Simulation summary

Mn4Ti6ZrHf (space group I4/mmm, tetragonal) by r2SCAN => formation energy per atom -0.03 eV atom⁻¹
In3Pt2RhMg3 (space group P-62m, hexagonal) by PET-OMat-S (machine-learned potential) => elastic modulus C44 46.70 GPa, ν_VRH 0.340, isotropic aggregate V_P 3.774 km/s, transverse acoustic velocity v_T in polycrystalline form 1.857 km/s, elastic Debye temperature θ_D 234.1 K
MoBaF6 (space group R-3, rhombohedral) by HSE06 => largest on-site spin moment 1.733 μ_B
Ga2CuAsTe2, film, in (100) orientation,, around 10 Å in thickness, indices relative to the ordered structure's axes, outermost As exchanged for Sb by HSE06 => E_vac − E_VBM 4.34 eV
InMo4GeC2 (space group P-6m2, hexagonal), chlorine substituting for carbon, site fraction 1/8 by MS2 => electronic density of states near the Fermi level (within about 0.4 eV) 0.541 states/eV per atom
Al2Ga2NP3 (space group R3m, rhombohedral), neutral phosphorus vacancy (next to 1 Al and 3 Ga), 32-atom host supercell by r2SCAN => average outward breathing displacement of the defect's nearest neighbours -0.144 Å, maximum atomic displacement in the host lattice 0.225 Å
GaZnNi4Hf2 (10-10) surface (space group P-3m1, trigonal), film 10.5 angstroms in thickness by HSE06 => workfunction 3.76 eV
Ni3CoPt4Mn (space group Imm2, orthorhombic) by r2SCAN => average bond length from Co to its 12 closest atoms 2.631 Å
ordered AlAs0.5Sb0.5 (1 1 0) surface (space group Amm2, orthorhombic), film 7.7 angstroms in thickness by N12-SX (remark: doubtful: it includes the strain energy of another functional's geometry) => surface formation energy 0.35 J/m²
Co3Rh (space group Pm-3m, cubic) by PBEsol => unit cell dimension a 3.569 Å
BiCuSeTe, atomically thin sheet by HSE06 => electron affinity (EA) 4.46 eV
CuPd2Ta (1 1 0) surface (space group P4/mmm, tetragonal), film 8.0 angstroms in thickness by rev-vdW-DF2 (remark: doubtful) => electronic density of states near the Fermi level (within about 0.2 eV) 0.765 states/eV per atom